Computed values

CdZnTe₂ (space group P3m1), biaxially strained by -0.5% in the (0001) plane by DFT-PBE → theoretical minimum direct band gap 0.664 eV
SnSiO₄ (space group P2), uniaxially strained by -0.75% along [010] by DFT-PBE → theoretical minimum direct band gap 2.613 eV